We ran r2SCAN+rVV10 on lead fluorosilicate(102̄) surface in #2 and found that its ionization potential is 9.39 eV.
We ran DFT (r2SCAN) on LaMgTaO₅ in #129 and found that its high-frequency dielectric constant ε∞ is 3.34, its lowest optical phonon frequency at Γ is 91 cm⁻¹, its maximum zone-center phonon frequency with LO-TO splitting is 1022 cm⁻¹, its frequency of the softest polar mode is 146 cm⁻¹ and its birefringence Δn at zero frequency is 0.97.